Relaxed structures from a DFT study of these cases:
- a 2-atom Mn cluster on Rh(111)
- a single Mn adatom on Rh(111)
- a 3-atom Mn cluster on Rh(111)
- a 4-atom Mn cluster on Rh(111)
- a 5-atom Mn cluster on Rh(111)
- a 6-atom Mn cluster on Rh(111)

They can include metastable forms and reference structures, such as a clean host or a free molecule. Learned potentials proposed many of the starting structures, and made any amorphous part.

A slab (MnRh64, net moment 4 μB), relaxed in PBEsol with the first 32 atoms held:
65
Lattice="10.692 0 0 5.346 9.2596 0 0 0 25.047" pbc="T T F"
Rh 1.336 0.772 1.996
Rh 4.01 0.772 1.996
Rh 6.682 0.772 1.996
Rh 9.356 0.772 1.996
Rh 2.673 3.087 1.996
Rh 5.346 3.087 1.996
Rh 8.019 3.087 1.996
Rh 10.692 3.087 1.996
Rh 4.01 5.401 1.996
Rh 6.682 5.401 1.996
Rh 9.356 5.401 1.996
Rh 12.028 5.401 1.996
Rh 5.346 7.716 1.996
Rh 8.019 7.716 1.996
Rh 10.692 7.716 1.996
Rh 13.365 7.716 1.996
Rh 2.673 1.543 4.178
Rh 5.346 1.543 4.178
Rh 8.019 1.543 4.178
Rh 10.692 1.543 4.178
Rh 4.01 3.858 4.178
Rh 6.682 3.858 4.178
Rh 9.356 3.858 4.178
Rh 12.028 3.858 4.178
Rh 5.346 6.173 4.178
Rh 8.019 6.173 4.178
Rh 10.692 6.173 4.178
Rh 13.365 6.173 4.178
Rh 6.682 8.488 4.178
Rh 9.356 8.488 4.178
Rh 12.028 8.488 4.178
Rh 14.702 8.488 4.178
Rh 2.674 0.005 6.323
Rh 5.343 0.003 6.329
Rh 8.024 0.003 6.329
Rh 10.693 0.005 6.323
Rh 1.337 2.315 6.332
Rh 4.006 2.313 6.323
Rh 6.683 2.316 6.325
Rh 9.36 2.313 6.323
Rh 5.346 4.63 6.321
Rh 8.021 4.63 6.321
Rh 10.697 4.628 6.323
Rh 13.362 4.628 6.323
Rh 4.011 6.945 6.325
Rh 6.683 6.947 6.321
Rh 9.356 6.945 6.325
Rh 12.029 6.94 6.329
Rh 1.337 0.715 8.497
Rh 4.014 0.77 8.484
Rh 6.683 0.771 8.472
Rh 9.353 0.77 8.484
Rh 2.724 3.116 8.497
Rh 5.354 3.087 8.473
Rh 8.014 3.087 8.474
Rh 10.643 3.116 8.497
Rh 4.013 5.408 8.473
Rh 6.684 5.402 8.467
Rh 9.353 5.407 8.473
Rh 12.03 5.406 8.484
Rh 5.344 7.711 8.473
Rh 8.023 7.711 8.473
Rh 10.694 7.718 8.473
Rh 13.365 7.717 8.472
Mn 1.338 2.316 10.345

A slab (MnRh64, net moment 3.9 μB), relaxed in PBEsol with the first 32 atoms held:
65
Lattice="10.692 0 0 5.346 9.2596 0 0 0 25.047" pbc="T T F"
Rh 1.336 0.772 1.996
Rh 4.01 0.772 1.996
Rh 6.682 0.772 1.996
Rh 9.356 0.772 1.996
Rh 2.673 3.087 1.996
Rh 5.346 3.087 1.996
Rh 8.019 3.087 1.996
Rh 10.692 3.087 1.996
Rh 4.01 5.401 1.996
Rh 6.682 5.401 1.996
Rh 9.356 5.401 1.996
Rh 12.028 5.401 1.996
Rh 5.346 7.716 1.996
Rh 8.019 7.716 1.996
Rh 10.692 7.716 1.996
Rh 13.365 7.716 1.996
Rh 2.673 1.543 4.178
Rh 5.346 1.543 4.178
Rh 8.019 1.543 4.178
Rh 10.692 1.543 4.178
Rh 4.01 3.858 4.178
Rh 6.682 3.858 4.178
Rh 9.356 3.858 4.178
Rh 12.028 3.858 4.178
Rh 5.346 6.173 4.178
Rh 8.019 6.173 4.178
Rh 10.692 6.173 4.178
Rh 13.365 6.173 4.178
Rh 6.682 8.488 4.178
Rh 9.356 8.488 4.178
Rh 12.028 8.488 4.178
Rh 14.702 8.488 4.178
Rh 2.673 0 6.326
Rh 5.348 0 6.326
Rh 8.023 0.004 6.326
Rh 10.69 0.004 6.327
Rh 1.338 2.315 6.317
Rh 4.01 2.316 6.326
Rh 6.683 2.315 6.317
Rh 9.357 2.319 6.327
Rh 5.351 4.632 6.326
Rh 8.023 4.628 6.327
Rh 10.69 4.628 6.327
Rh 13.361 4.631 6.326
Rh 4.01 6.945 6.322
Rh 6.685 6.941 6.326
Rh 9.356 6.946 6.317
Rh 12.028 6.941 6.326
Rh 1.34 0.771 8.472
Rh 4.01 0.772 8.47
Rh 6.682 0.77 8.472
Rh 9.356 0.768 8.489
Rh 2.676 3.086 8.472
Rh 5.345 3.086 8.472
Rh 7.986 3.067 8.504
Rh 10.727 3.067 8.505
Rh 4.011 5.403 8.47
Rh 6.68 5.404 8.489
Rh 9.357 5.442 8.504
Rh 12.033 5.404 8.489
Rh 5.346 7.716 8.47
Rh 8.02 7.72 8.472
Rh 10.693 7.72 8.471
Rh 13.367 7.716 8.47
Mn 9.355 3.862 10.384

A slab (MnRh64, net moment 5.4 μB), relaxed in r2SCAN+rVV10 with the first 32 atoms held:
65
Lattice="10.7147 0 0 5.3573 9.2792 0 0 0 25.1" pbc="T T F"
Rh 1.339 0.774 2
Rh 4.019 0.774 2
Rh 6.696 0.774 2
Rh 9.376 0.774 2
Rh 2.679 3.093 2
Rh 5.357 3.093 2
Rh 8.036 3.093 2
Rh 10.715 3.093 2
Rh 4.019 5.412 2
Rh 6.696 5.412 2
Rh 9.376 5.412 2
Rh 12.054 5.412 2
Rh 5.357 7.732 2
Rh 8.036 7.732 2
Rh 10.715 7.732 2
Rh 13.393 7.732 2
Rh 2.679 1.546 4.187
Rh 5.357 1.546 4.187
Rh 8.036 1.546 4.187
Rh 10.715 1.546 4.187
Rh 4.019 3.866 4.187
Rh 6.696 3.866 4.187
Rh 9.376 3.866 4.187
Rh 12.054 3.866 4.187
Rh 5.357 6.186 4.187
Rh 8.036 6.186 4.187
Rh 10.715 6.186 4.187
Rh 13.393 6.186 4.187
Rh 6.696 8.506 4.187
Rh 9.376 8.506 4.187
Rh 12.054 8.506 4.187
Rh 14.733 8.506 4.187
Rh 2.679 0.003 6.339
Rh 5.353 0.002 6.349
Rh 8.04 0.002 6.349
Rh 10.714 0.003 6.339
Rh 1.339 2.32 6.345
Rh 4.015 2.317 6.339
Rh 6.697 2.321 6.345
Rh 9.378 2.317 6.339
Rh 5.357 4.639 6.34
Rh 8.037 4.639 6.34
Rh 10.718 4.638 6.339
Rh 13.39 4.638 6.339
Rh 4.019 6.959 6.345
Rh 6.697 6.96 6.34
Rh 9.374 6.959 6.345
Rh 12.054 6.955 6.349
Rh 1.339 0.722 8.517
Rh 4.018 0.773 8.513
Rh 6.697 0.772 8.502
Rh 9.375 0.773 8.513
Rh 2.723 3.119 8.517
Rh 5.361 3.092 8.502
Rh 8.033 3.092 8.502
Rh 10.67 3.119 8.517
Rh 4.019 5.416 8.502
Rh 6.697 5.413 8.496
Rh 9.375 5.416 8.502
Rh 12.054 5.413 8.513
Rh 5.355 7.73 8.502
Rh 8.038 7.73 8.502
Rh 10.715 7.733 8.502
Rh 13.393 7.733 8.502
Mn 1.339 2.32 10.438

A slab (MnRh64, net moment 4.2 μB), relaxed in RPBE with the first 32 atoms held:
65
Lattice="10.9002 0 0 5.4501 9.4399 0 0 0 25.5347" pbc="T T F"
Rh 1.362 0.787 2.035
Rh 4.088 0.787 2.035
Rh 6.812 0.787 2.035
Rh 9.538 0.787 2.035
Rh 2.725 3.147 2.035
Rh 5.45 3.147 2.035
Rh 8.175 3.147 2.035
Rh 10.9 3.147 2.035
Rh 4.088 5.506 2.035
Rh 6.812 5.506 2.035
Rh 9.538 5.506 2.035
Rh 12.262 5.506 2.035
Rh 5.45 7.866 2.035
Rh 8.175 7.866 2.035
Rh 10.9 7.866 2.035
Rh 13.625 7.866 2.035
Rh 2.725 1.573 4.259
Rh 5.45 1.573 4.259
Rh 8.175 1.573 4.259
Rh 10.9 1.573 4.259
Rh 4.088 3.933 4.259
Rh 6.812 3.933 4.259
Rh 9.538 3.933 4.259
Rh 12.262 3.933 4.259
Rh 5.45 6.293 4.259
Rh 8.175 6.293 4.259
Rh 10.9 6.293 4.259
Rh 13.625 6.293 4.259
Rh 6.812 8.653 4.259
Rh 9.538 8.653 4.259
Rh 12.262 8.653 4.259
Rh 14.988 8.653 4.259
Rh 2.724 0.005 6.44
Rh 5.445 0.003 6.447
Rh 8.18 0.003 6.446
Rh 10.9 0.005 6.44
Rh 4.083 2.357 6.44
Rh 6.812 2.36 6.443
Rh 9.542 2.357 6.44
Rh 5.449 4.719 6.439
Rh 8.176 4.719 6.439
Rh 10.904 4.717 6.44
Rh 13.621 4.717 6.44
Rh 4.088 7.08 6.443
Rh 6.812 7.081 6.439
Rh 9.537 7.08 6.443
Rh 12.263 7.074 6.446
Rh 1.362 2.36 6.451
Rh 4.09 0.785 8.645
Rh 6.812 0.785 8.633
Rh 9.534 0.785 8.645
Rh 5.456 3.146 8.634
Rh 8.169 3.146 8.634
Rh 4.09 5.511 8.634
Rh 6.812 5.506 8.627
Rh 9.535 5.511 8.634
Rh 12.263 5.51 8.645
Rh 5.447 7.862 8.634
Rh 8.178 7.861 8.634
Rh 10.901 7.867 8.632
Rh 13.624 7.867 8.633
Rh 1.362 0.731 8.663
Rh 2.773 3.174 8.663
Rh 10.852 3.174 8.663
Mn 1.362 2.36 10.585

A slab (Mn2Rh64, net moment 0.1 μB), relaxed in PBEsol with the first 32 atoms held:
66
Lattice="10.692 0 0 5.346 9.2596 0 0 0 25.047" pbc="T T F"
Rh 1.336 0.772 1.996
Rh 4.01 0.772 1.996
Rh 6.682 0.772 1.996
Rh 9.356 0.772 1.996
Rh 2.673 3.087 1.996
Rh 5.346 3.087 1.996
Rh 8.019 3.087 1.996
Rh 10.692 3.087 1.996
Rh 4.01 5.401 1.996
Rh 6.682 5.401 1.996
Rh 9.356 5.401 1.996
Rh 12.028 5.401 1.996
Rh 5.346 7.716 1.996
Rh 8.019 7.716 1.996
Rh 10.692 7.716 1.996
Rh 13.365 7.716 1.996
Rh 2.673 1.543 4.178
Rh 5.346 1.543 4.178
Rh 8.019 1.543 4.178
Rh 10.692 1.543 4.178
Rh 4.01 3.858 4.178
Rh 6.682 3.858 4.178
Rh 9.356 3.858 4.178
Rh 12.028 3.858 4.178
Rh 5.346 6.173 4.178
Rh 8.019 6.173 4.178
Rh 10.692 6.173 4.178
Rh 13.365 6.173 4.178
Rh 6.682 8.488 4.178
Rh 9.356 8.488 4.178
Rh 12.028 8.488 4.178
Rh 14.702 8.488 4.178
Rh 8.019 0.005 6.33
Rh 4.017 2.318 6.329
Rh 6.684 2.316 6.326
Rh 9.354 2.316 6.326
Rh 12.021 2.318 6.33
Rh 2.673 4.63 6.324
Rh 5.352 4.623 6.328
Rh 8.019 4.632 6.324
Rh 10.686 4.623 6.328
Rh 6.686 6.943 6.326
Rh 9.352 6.943 6.326
Rh 12.031 6.947 6.326
Rh 14.699 6.947 6.326
Rh 5.347 9.258 6.319
Rh 8.019 9.255 6.332
Rh 10.691 9.258 6.319
Rh 6.651 0.75 8.514
Rh 9.388 0.749 8.512
Rh 1.339 0.771 8.473
Rh 4.007 0.771 8.473
Rh 2.673 3.087 8.47
Rh 5.331 3.086 8.497
Rh 8.019 3.07 8.499
Rh 10.706 3.087 8.497
Rh 4.003 5.402 8.473
Rh 6.638 5.433 8.502
Rh 9.402 5.434 8.503
Rh 12.036 5.402 8.474
Rh 5.345 7.72 8.473
Rh 8.019 7.721 8.486
Rh 10.694 7.721 8.473
Rh 13.365 7.713 8.487
Mn 8.024 1.57 10.412
Mn 8.024 4.612 10.371

A slab (Mn2Rh64), relaxed in PBEsol with the first 32 atoms held:
66
Lattice="10.692 0 0 5.346 9.2596 0 0 0 25.047" pbc="T T F"
Rh 1.336 0.772 1.996
Rh 4.01 0.772 1.996
Rh 6.682 0.772 1.996
Rh 9.356 0.772 1.996
Rh 2.673 3.087 1.996
Rh 5.346 3.087 1.996
Rh 8.019 3.087 1.996
Rh 10.692 3.087 1.996
Rh 4.01 5.401 1.996
Rh 6.682 5.401 1.996
Rh 9.356 5.401 1.996
Rh 12.028 5.401 1.996
Rh 5.346 7.716 1.996
Rh 8.019 7.716 1.996
Rh 10.692 7.716 1.996
Rh 13.365 7.716 1.996
Rh 2.673 1.543 4.178
Rh 5.346 1.543 4.178
Rh 8.019 1.543 4.178
Rh 10.692 1.543 4.178
Rh 4.01 3.858 4.178
Rh 6.682 3.858 4.178
Rh 9.356 3.858 4.178
Rh 12.028 3.858 4.178
Rh 5.346 6.173 4.178
Rh 8.019 6.173 4.178
Rh 10.692 6.173 4.178
Rh 13.365 6.173 4.178
Rh 6.682 8.488 4.178
Rh 9.356 8.488 4.178
Rh 12.028 8.488 4.178
Rh 14.702 8.488 4.178
Rh 4.01 2.314 6.321
Rh 6.69 2.314 6.321
Rh 9.357 2.305 6.332
Rh 12.023 2.314 6.321
Rh 2.674 4.631 6.323
Rh 5.347 4.631 6.324
Rh 8.02 4.626 6.328
Rh 10.693 4.626 6.328
Rh 6.681 6.952 6.328
Rh 9.357 6.95 6.335
Rh 12.032 6.952 6.328
Rh 14.702 6.954 6.321
Rh 8.016 9.258 6.325
Rh 10.697 9.258 6.326
Rh 13.37 9.258 6.332
Rh 16.035 9.258 6.333
Rh 1.391 0.8 8.498
Rh 4.011 0.771 8.476
Rh 6.631 0.8 8.497
Rh 9.357 0.82 8.528
Rh 2.675 3.091 8.47
Rh 5.346 3.09 8.471
Rh 8.015 3.102 8.483
Rh 10.698 3.102 8.483
Rh 4.011 5.387 8.474
Rh 6.688 5.396 8.474
Rh 9.357 5.404 8.472
Rh 12.025 5.396 8.474
Rh 5.351 7.653 8.507
Rh 8.022 7.716 8.489
Rh 10.69 7.716 8.488
Rh 13.362 7.653 8.507
Mn 5.386 9.217 10.377
Mn 13.328 9.217 10.377

A slab (Mn2Rh64, net moment 0.1 μB), relaxed in PBEsol with the first 32 atoms held:
66
Lattice="10.692 0 0 5.346 9.2596 0 0 0 25.047" pbc="T T F"
Rh 1.336 0.772 1.996
Rh 4.01 0.772 1.996
Rh 6.682 0.772 1.996
Rh 9.356 0.772 1.996
Rh 2.673 3.087 1.996
Rh 5.346 3.087 1.996
Rh 8.019 3.087 1.996
Rh 10.692 3.087 1.996
Rh 4.01 5.401 1.996
Rh 6.682 5.401 1.996
Rh 9.356 5.401 1.996
Rh 12.028 5.401 1.996
Rh 5.346 7.716 1.996
Rh 8.019 7.716 1.996
Rh 10.692 7.716 1.996
Rh 13.365 7.716 1.996
Rh 2.673 1.543 4.178
Rh 5.346 1.543 4.178
Rh 8.019 1.543 4.178
Rh 10.692 1.543 4.178
Rh 4.01 3.858 4.178
Rh 6.682 3.858 4.178
Rh 9.356 3.858 4.178
Rh 12.028 3.858 4.178
Rh 5.346 6.173 4.178
Rh 8.019 6.173 4.178
Rh 10.692 6.173 4.178
Rh 13.365 6.173 4.178
Rh 6.682 8.488 4.178
Rh 9.356 8.488 4.178
Rh 12.028 8.488 4.178
Rh 14.702 8.488 4.178
Rh 2.677 0.009 6.328
Rh 5.34 0.005 6.33
Rh 8.024 0.003 6.333
Rh 10.693 0.004 6.326
Rh 1.336 2.314 6.325
Rh 4.008 2.317 6.327
Rh 6.685 2.315 6.319
Rh 9.359 2.313 6.326
Rh 2.674 4.628 6.326
Rh 5.343 4.628 6.33
Rh 8.016 4.63 6.325
Rh 10.702 4.628 6.328
Rh 4.011 6.947 6.319
Rh 6.682 6.942 6.326
Rh 9.356 6.945 6.325
Rh 12.03 6.937 6.33
Rh 1.333 0.717 8.502
Rh 4.017 0.759 8.496
Rh 6.685 0.77 8.473
Rh 9.353 0.77 8.486
Rh 2.688 3.095 8.502
Rh 5.383 3.07 8.513
Rh 8.016 3.086 8.473
Rh 10.643 3.111 8.502
Rh 4.013 5.442 8.513
Rh 6.686 5.404 8.487
Rh 9.353 5.408 8.474
Rh 12.022 5.414 8.496
Rh 5.344 7.714 8.473
Rh 8.023 7.711 8.474
Rh 10.693 7.717 8.471
Rh 13.365 7.719 8.473
Mn 1.347 2.321 10.372
Mn 3.992 3.848 10.413

A slab (Mn2Rh64), relaxed in PBEsol with the first 32 atoms held:
66
Lattice="10.692 0 0 5.346 9.2596 0 0 0 25.047" pbc="T T F"
Rh 1.336 0.772 1.996
Rh 4.01 0.772 1.996
Rh 6.682 0.772 1.996
Rh 9.356 0.772 1.996
Rh 2.673 3.087 1.996
Rh 5.346 3.087 1.996
Rh 8.019 3.087 1.996
Rh 10.692 3.087 1.996
Rh 4.01 5.401 1.996
Rh 6.682 5.401 1.996
Rh 9.356 5.401 1.996
Rh 12.028 5.401 1.996
Rh 5.346 7.716 1.996
Rh 8.019 7.716 1.996
Rh 10.692 7.716 1.996
Rh 13.365 7.716 1.996
Rh 2.673 1.543 4.178
Rh 5.346 1.543 4.178
Rh 8.019 1.543 4.178
Rh 10.692 1.543 4.178
Rh 4.01 3.858 4.178
Rh 6.682 3.858 4.178
Rh 9.356 3.858 4.178
Rh 12.028 3.858 4.178
Rh 5.346 6.173 4.178
Rh 8.019 6.173 4.178
Rh 10.692 6.173 4.178
Rh 13.365 6.173 4.178
Rh 6.682 8.488 4.178
Rh 9.356 8.488 4.178
Rh 12.028 8.488 4.178
Rh 14.702 8.488 4.178
Rh 2.676 0.008 6.332
Rh 5.345 0.003 6.319
Rh 8.019 0.001 6.327
Rh 1.342 2.314 6.328
Rh 4.008 2.317 6.33
Rh 6.68 2.315 6.318
Rh 9.359 2.318 6.327
Rh 2.677 4.627 6.328
Rh 5.342 4.624 6.332
Rh 8.014 4.632 6.326
Rh 10.697 4.628 6.329
Rh 4.011 6.948 6.317
Rh 6.685 6.944 6.331
Rh 9.352 6.949 6.326
Rh 12.028 6.942 6.327
Rh 5.345 9.258 6.317
Rh 4.043 0.748 8.517
Rh 1.3 0.758 8.506
Rh 6.688 0.77 8.47
Rh 9.354 0.772 8.47
Rh 2.638 3.107 8.547
Rh 5.384 3.072 8.517
Rh 8.021 3.088 8.469
Rh 10.677 3.092 8.484
Rh 4.004 5.441 8.506
Rh 6.684 5.406 8.49
Rh 9.352 5.404 8.47
Rh 12.018 5.413 8.484
Rh 5.344 7.719 8.47
Rh 8.017 7.714 8.49
Rh 10.693 7.716 8.469
Rh 13.365 7.719 8.47
Mn 2.697 1.485 10.415
Mn 4.071 3.867 10.415

A slab (Mn2Rh64, net moment 1.5 μB), relaxed in r2SCAN+rVV10 with the first 32 atoms held:
66
Lattice="10.7147 0 0 5.3573 9.2792 0 0 0 25.1" pbc="T T F"
Rh 1.339 0.774 2
Rh 4.019 0.774 2
Rh 6.696 0.774 2
Rh 9.376 0.774 2
Rh 2.679 3.093 2
Rh 5.357 3.093 2
Rh 8.036 3.093 2
Rh 10.715 3.093 2
Rh 4.019 5.412 2
Rh 6.696 5.412 2
Rh 9.376 5.412 2
Rh 12.054 5.412 2
Rh 5.357 7.732 2
Rh 8.036 7.732 2
Rh 10.715 7.732 2
Rh 13.393 7.732 2
Rh 2.679 1.546 4.187
Rh 5.357 1.546 4.187
Rh 8.036 1.546 4.187
Rh 10.715 1.546 4.187
Rh 4.019 3.866 4.187
Rh 6.696 3.866 4.187
Rh 9.376 3.866 4.187
Rh 12.054 3.866 4.187
Rh 5.357 6.186 4.187
Rh 8.036 6.186 4.187
Rh 10.715 6.186 4.187
Rh 13.393 6.186 4.187
Rh 6.696 8.506 4.187
Rh 9.376 8.506 4.187
Rh 12.054 8.506 4.187
Rh 14.733 8.506 4.187
Rh 4.018 2.319 6.34
Rh 6.703 2.321 6.334
Rh 12.047 2.321 6.33
Rh 5.357 4.64 6.344
Rh 8.037 4.635 6.349
Rh 10.715 4.635 6.349
Rh 13.393 4.641 6.341
Rh 6.696 6.966 6.342
Rh 12.057 6.966 6.347
Rh 14.732 6.967 6.33
Rh 8.034 9.275 6.337
Rh 10.717 9.276 6.34
Rh 10.71 0 6.354
Rh 9.377 2.308 6.35
Rh 9.376 6.963 6.356
Rh 13.4 9.278 6.35
Rh 1.39 0.802 8.508
Rh 4.017 0.772 8.502
Rh 6.643 0.803 8.505
Rh 2.681 3.096 8.498
Rh 5.357 3.097 8.499
Rh 8.031 3.099 8.51
Rh 10.72 3.1 8.506
Rh 4.019 5.404 8.5
Rh 6.7 5.41 8.503
Rh 9.375 5.413 8.506
Rh 12.05 5.408 8.504
Rh 5.36 7.677 8.523
Rh 8.036 7.733 8.513
Rh 10.715 7.735 8.52
Rh 13.392 7.675 8.521
Rh 9.377 0.809 8.578
Mn 5.461 9.247 10.49
Mn 13.284 9.24 10.465

A slab (Mn2Rh64), relaxed in RPBE with the first 32 atoms held:
66
Lattice="10.9002 0 0 5.4501 9.4399 0 0 0 25.5347" pbc="T T F"
Rh 1.362 0.787 2.035
Rh 4.088 0.787 2.035
Rh 6.812 0.787 2.035
Rh 9.538 0.787 2.035
Rh 2.725 3.147 2.035
Rh 5.45 3.147 2.035
Rh 8.175 3.147 2.035
Rh 10.9 3.147 2.035
Rh 4.088 5.506 2.035
Rh 6.812 5.506 2.035
Rh 9.538 5.506 2.035
Rh 12.262 5.506 2.035
Rh 5.45 7.866 2.035
Rh 8.175 7.866 2.035
Rh 10.9 7.866 2.035
Rh 13.625 7.866 2.035
Rh 2.725 1.573 4.259
Rh 5.45 1.573 4.259
Rh 8.175 1.573 4.259
Rh 10.9 1.573 4.259
Rh 4.088 3.933 4.259
Rh 6.812 3.933 4.259
Rh 9.538 3.933 4.259
Rh 12.262 3.933 4.259
Rh 5.45 6.293 4.259
Rh 8.175 6.293 4.259
Rh 10.9 6.293 4.259
Rh 13.625 6.293 4.259
Rh 6.812 8.653 4.259
Rh 9.538 8.653 4.259
Rh 12.262 8.653 4.259
Rh 14.988 8.653 4.259
Rh 4.087 2.358 6.438
Rh 6.82 2.358 6.437
Rh 12.256 2.358 6.437
Rh 2.725 4.721 6.441
Rh 5.45 4.721 6.441
Rh 8.175 4.715 6.446
Rh 10.9 4.715 6.446
Rh 6.809 7.088 6.446
Rh 12.267 7.088 6.446
Rh 14.988 7.089 6.438
Rh 8.171 9.437 6.441
Rh 10.904 9.437 6.442
Rh 9.538 2.346 6.451
Rh 9.537 7.085 6.454
Rh 13.631 9.438 6.453
Rh 16.345 9.438 6.454
Rh 4.088 0.786 8.635
Rh 2.726 3.15 8.63
Rh 5.449 3.15 8.63
Rh 8.169 3.16 8.642
Rh 10.905 3.16 8.642
Rh 4.087 5.493 8.634
Rh 6.817 5.501 8.634
Rh 9.538 5.508 8.634
Rh 12.258 5.501 8.634
Rh 8.177 7.865 8.649
Rh 10.898 7.865 8.649
Rh 1.417 0.815 8.66
Rh 6.758 0.815 8.66
Rh 9.538 0.831 8.71
Rh 5.454 7.804 8.672
Rh 13.621 7.804 8.672
Mn 5.509 9.397 10.611
Mn 13.567 9.397 10.611

A slab (Mn3Rh64, net moment 4.2 μB), relaxed in PBEsol with the first 32 atoms held:
67
Lattice="10.692 0 0 5.346 9.2596 0 0 0 25.047" pbc="T T F"
Rh 1.336 0.772 1.996
Rh 4.01 0.772 1.996
Rh 6.682 0.772 1.996
Rh 9.356 0.772 1.996
Rh 2.673 3.087 1.996
Rh 5.346 3.087 1.996
Rh 8.019 3.087 1.996
Rh 10.692 3.087 1.996
Rh 4.01 5.401 1.996
Rh 6.682 5.401 1.996
Rh 9.356 5.401 1.996
Rh 12.028 5.401 1.996
Rh 5.346 7.716 1.996
Rh 8.019 7.716 1.996
Rh 10.692 7.716 1.996
Rh 13.365 7.716 1.996
Rh 2.673 1.543 4.178
Rh 5.346 1.543 4.178
Rh 8.019 1.543 4.178
Rh 10.692 1.543 4.178
Rh 4.01 3.858 4.178
Rh 6.682 3.858 4.178
Rh 9.356 3.858 4.178
Rh 12.028 3.858 4.178
Rh 5.346 6.173 4.178
Rh 8.019 6.173 4.178
Rh 10.692 6.173 4.178
Rh 13.365 6.173 4.178
Rh 6.682 8.488 4.178
Rh 9.356 8.488 4.178
Rh 12.028 8.488 4.178
Rh 14.702 8.488 4.178
Rh 4.01 2.316 6.322
Rh 6.688 2.313 6.325
Rh 9.356 2.304 6.336
Rh 12.025 2.313 6.326
Rh 5.347 4.636 6.326
Rh 8.016 4.625 6.332
Rh 10.697 4.625 6.332
Rh 13.365 4.636 6.326
Rh 6.678 6.947 6.326
Rh 9.356 6.949 6.333
Rh 12.034 6.947 6.326
Rh 14.702 6.954 6.331
Rh 8.017 9.255 6.322
Rh 10.695 9.255 6.322
Rh 13.373 9.257 6.33
Rh 16.032 9.257 6.331
Rh 1.391 0.8 8.501
Rh 4.01 0.771 8.474
Rh 6.629 0.8 8.499
Rh 9.355 0.82 8.537
Rh 2.675 3.09 8.476
Rh 5.344 3.09 8.476
Rh 8.015 3.095 8.486
Rh 10.697 3.095 8.485
Rh 4.01 5.354 8.514
Rh 6.695 5.388 8.485
Rh 9.357 5.399 8.474
Rh 12.018 5.39 8.485
Rh 5.4 7.686 8.512
Rh 8.034 7.712 8.485
Rh 10.679 7.712 8.485
Rh 13.314 7.688 8.513
Mn 7.943 0.003 10.414
Mn 14.704 6.989 10.403
Mn 5.421 9.257 10.414

A slab (Mn3Rh64, net moment 6.6 μB), relaxed in r2SCAN+rVV10 with the first 32 atoms held:
67
Lattice="10.7147 0 0 5.3573 9.2792 0 0 0 25.1" pbc="T T F"
Rh 1.339 0.774 2
Rh 4.019 0.774 2
Rh 6.696 0.774 2
Rh 9.376 0.774 2
Rh 2.679 3.093 2
Rh 5.357 3.093 2
Rh 8.036 3.093 2
Rh 10.715 3.093 2
Rh 4.019 5.412 2
Rh 6.696 5.412 2
Rh 9.376 5.412 2
Rh 12.054 5.412 2
Rh 5.357 7.732 2
Rh 8.036 7.732 2
Rh 10.715 7.732 2
Rh 13.393 7.732 2
Rh 2.679 1.546 4.187
Rh 5.357 1.546 4.187
Rh 8.036 1.546 4.187
Rh 10.715 1.546 4.187
Rh 4.019 3.866 4.187
Rh 6.696 3.866 4.187
Rh 9.376 3.866 4.187
Rh 12.054 3.866 4.187
Rh 5.357 6.186 4.187
Rh 8.036 6.186 4.187
Rh 10.715 6.186 4.187
Rh 13.393 6.186 4.187
Rh 6.696 8.506 4.187
Rh 9.376 8.506 4.187
Rh 12.054 8.506 4.187
Rh 14.733 8.506 4.187
Rh 4.018 2.32 6.341
Rh 6.702 2.319 6.34
Rh 12.048 2.319 6.34
Rh 5.362 4.644 6.337
Rh 13.389 4.644 6.337
Rh 6.693 6.959 6.342
Rh 12.057 6.959 6.342
Rh 8.035 9.273 6.338
Rh 10.716 9.273 6.338
Rh 9.375 2.311 6.354
Rh 8.033 4.636 6.354
Rh 10.717 4.636 6.355
Rh 9.375 6.962 6.356
Rh 14.733 6.968 6.354
Rh 13.402 9.273 6.35
Rh 16.064 9.274 6.35
Rh 1.395 0.804 8.509
Rh 4.018 0.77 8.501
Rh 6.641 0.804 8.509
Rh 2.679 3.095 8.503
Rh 5.357 3.096 8.503
Rh 8.031 3.098 8.515
Rh 10.72 3.098 8.515
Rh 4.018 5.357 8.522
Rh 6.703 5.404 8.51
Rh 9.375 5.411 8.508
Rh 12.048 5.404 8.51
Rh 5.399 7.707 8.548
Rh 8.044 7.732 8.514
Rh 10.707 7.732 8.515
Rh 13.351 7.707 8.548
Rh 9.375 0.817 8.565
Mn 0.126 0.053 10.497
Mn 7.91 0.054 10.497
Mn 4.018 6.891 10.508
